Calculated properties

Pt$_2$NiAg$_3$ [C2/m, monoclinic] by r²SCAN -> cell volume per atom 15 Å^3/atom
2H-BaNiO3 [P63/mmc] by GGA-PBEsol -> reciprocal of the direction-averaged inverse hole effective mass 2.026 mₑ
MnRh2Cd4 [P4/mmm] by BLYP -> density of electronic states g(E) within roughly 0.4 eV on either side of the Fermi level 0.585 states/eV per atom, largest atomic spin magnetic moment 3.684 μ_B
Ag$_2$CuAl$_5$ [Cmmm, orthorhombic], (010) in-plane biaxial strain of -2.25%, no out-of-plane cell relaxation by EAM (force field) -> energy difference ΔE with respect to the unstrained lattice 12.70 meV/atom, average in-plane stress (tensile positive) -5.833 GPa